First-principles data

Crystal & Space group & Theory & Net magnetic moment [μB per atom] \\
\hline
tetragonal NiPt$_{2}$Co & P4/mmm & OFR2 & 0.88 \\